First-principles data

## α-cristobalite SiO₂(101) surface with 4.9 single silanol groups per nm², O atom (in C2HO3Ru; bonded to H and Ru; accepting an H bond from O) of the adsorbed product of the step O-Ru(C5H5)(CO)2* + H2O → O-Ru(OH)(CO)2* + CpH (earlier: RuCpEt(CO)2 binds at O-H and loses Et as C2H6), areal coverage of 0.61 per square nanometer
HSE06 ΔSCF on r²SCAN+rVV10 geometries results
remark: its lab check passed, but had no case like this; the product may have lower forms
O 1s core-level binding energy (CLBE, from the surface's pre-adsorption vacuum level, aligned to one measured peak): 537.68 eV
O 1s core-level shift with respect to the substrate line: -0.27 eV